DFT results

a-SiO2 slab with a trimethylsilyloxy surface density of 2.1/nm² and a surface OH density of 2.1/nm², etch step (*O)3Si(OSi(CH3)3) + HF(g) → (*O)3SiF + Si(CH3)3(OH)(g) (HF replacing OSi(CH3)3), at the silicon atom originally bound to oxygen at 1.59, 1.61, 1.65 and 1.65 Å, with the 1.59 Å bond being cleaved, 1.45 nm² slab model; r2SCAN+rVV10 (remark: one patch of a glass that a learned potential made; one site of one small amorphous model); length of the new silicon–fluorine bond in the reaction product: 1.57 angstrom
Si(100)-(2×1):F with one F on each dimer atom, etch step (*Ge)2(*GeF)SiF + HF(g) → (*Ge)2SiF2 + *GeHF (HF breaking the Si-Ge dimer bond; Ge in place of three of the site's Si neighbours), surface unit cell of 1.18 nm²; r2SCAN+rVV10; r(Si–F) for the newly formed bond, product: 1.60 angstrom; r(Ge–H) for the newly formed bond, product: 1.52 angstrom
NH2/NH-terminated β-Si3N4(0001) (6.0 and 6.0 nm⁻², respectively), etch step (*N)2(*NH)SiF + HF(g) + HF(g) → (*N)2SiF2···*NH2 + HF(g) (HF adding across the Si-N back bond (to *NH), with a second HF as the proton's relay), surface unit cell of 1.50 nm²; r2SCAN+rVV10; r(Si–F) for the newly formed bond, product: 1.70 angstrom; r(N–H) for the newly formed bond, product: 1.05 angstrom